Computed values

r²SCAN+D3(BJ)-ATM predicts that a (010) slab of SrLaO$_4$ (Cm) (4.1 Å thick) has a D(E) averaged from about 0.2 eV below to about 0.2 eV above E$_F$ of 1.196 states/eV per atom.
optB88-vdW predicts that VPd$_2$Au$_2$ (I4/mmm) has a D(E) averaged from about 0.2 eV below to about 0.2 eV above E$_F$ of 0.872 states/eV per atom.
DFT-r2SCAN gives the (010) surface of Sc6AsS5 (C2/m) (5.5 Å film) a D(E) averaged from about 0.2 eV below to about 0.2 eV above E$_F$ of 0.466 states/eV per atom.
DFT-PBEsol predicts that a (100) slab of SrAg$_5$Se$_4$ (Immm) (6.3 Å thick) has a D(E) averaged from about 0.2 eV below to about 0.2 eV above E$_F$ of 0.279 states/eV per atom.
DFT-PBEsol gives a (010) film of Ru$_2$Si (≈8-Å-thick layer) a D(E) averaged from about 0.2 eV below to about 0.2 eV above E$_F$ of 0.764 states/eV per atom.
DFT-PBEsol predicts that a (110) slab of HfPdCu (P4/mmm) (7.1 Å thick) has a D(E) averaged from about 0.2 eV below to about 0.2 eV above E$_F$ of 0.641 states/eV per atom.
DFT-r2SCAN gives the (11-20) surface of Ti2GaC (R-3m) (7.6 Å film) a D(E) averaged from about 0.2 eV below to about 0.2 eV above E$_F$ of 0.647 states/eV per atom.
OFR2 gives a (100) film of TiNi$_2$Al$_5$ (thickness ≈ 8 Å, indices referred to the ordered cell) a D(E) averaged from about 0.2 eV below to about 0.2 eV above E$_F$ of 0.534 states/eV per atom.
TM gives the (001) surface of Pd3CuZn (Cmcm) (8.1 Å film) a D(E) averaged from about 0.2 eV below to about 0.2 eV above E$_F$ of 0.475 states/eV per atom.
WC gives CaMgLa$_2$ (P4/mmm) a D(E) averaged from about 0.2 eV below to about 0.2 eV above E$_F$ of 1.082 states/eV per atom and a Fermi-surface average of v$_F$ of 2.535 10⁵ m/s.
DFT-PBEsol predicts that a (100) slab of MgAuZn$_2$ (I-4m2) (8.1 Å thick) (remark: doubtful) has a D(E) averaged from about 0.2 eV below to about 0.2 eV above E$_F$ of 0.316 states/eV per atom.
DFT (LDA) predicts that a (110) slab of Hf$_5$Zn (P4/mmm) (8.9 Å thick) has a D(E) averaged from about 0.2 eV below to about 0.2 eV above E$_F$ of 1.327 states/eV per atom.